{"compound": "SrAu2SnS4", "space_group": "I222", "method": "HSE", "theoretical energy band gap [eV]": 1.4}
{"compound": "Cs2PtP2", "space_group": "C2/m", "method": "r²SCAN", "heat of formation [eV per atom]": -0.6}
{"compound": "CdVO3", "space_group": "Cmcm", "method": "r²SCAN", "heat of formation [eV per atom]": -2.1}
{"compound": "RbScF4", "space_group": "Cmcm", "method": "r2SCAN+rVV10", "shear modulus G [GPa]": 21, "Young's modulus of elasticity [GPa]": 55}